Computed values

Calculations on Zn substituting for Si (Zn_Si) in reidite (O4SiZr) (I41/a) (1/8 substitution) with N12 yield a total magnetization of the cell of 1.999 μB and a largest atomic spin magnetic moment of 0.254 μB.
With HSE, we obtain for a free-standing 2D crystal of MoSeTe (Imm2) (number of layers: 2) an electron affinity χ of 3.83 eV.
Calculations on Ta3NbV2N3 (P1) with rev-vdW-DF2 yield a cell volume per atom of 12.5 A^3/atom.
With r²SCAN, we obtain for a neutral Te vacancy (3-fold site) in BiTeO4 (Cc) (24-atom cell, from the pure elements) (remark: doubtful) an energy of formation of 6.38 eV.
Calculations on TiMoGe4 (Pmn21) with GGA-PBEsol yield a reflectance at 589 nm of 48.33 %, a n(589 nm) of 4.578, a k (589 nm) of 2.080, a n(193 nm) of 1.530 and a k (193 nm) of 3.054.
With HISS, we obtain for Li substituting for Pd (Li_Pd) in Al3GePd3Pt (R3) (1/12 substitution) a density of states within about 0.4 eV of the Fermi energy of 0.220 states/eV per atom.
Calculations on Nb substituting for Zr (site 2 of 3) in Zr7TiN8 (P4/mmm) (1 in 14) with HSE yield a density of states within about 0.4 eV of the Fermi energy of 0.276 states/eV per atom.
Calculations on the (001) facet of Al2V5 (C2/m) (19.9-Å-thick slab) with r2SCAN-L yield a density of states within about 0.2 eV of the Fermi energy of 1.179 states/eV per atom.
With PET-MAD-S 1.6 (machine-learned potential), we obtain for the (110) surface of Y2PdAg (P4/mmm) (9.9 Å film) a surface formation energy of 1.05 J/m2.
Calculations on Al4Pd3Pt9 (Amm2) with PET-OMat-S (machine-learned potential) yield a polycrystalline transverse sound velocity of 2.122 km s⁻¹ and a θ_D from elastic constants of 287.8 K.
With N12, we obtain for the (100) surface of La3NOS2 (C2/m) (7.8 Å film) a valence band maximum below the vacuum level of 3.64 eV.
Calculations on the (101) facet of GeHf2 (I4/mcm) (10.2-Å-thick slab) with optB88-vdW (remark: doubtful: it includes the strain energy of another functional's geometry) yield a surface formation energy of 2.09 J/m2.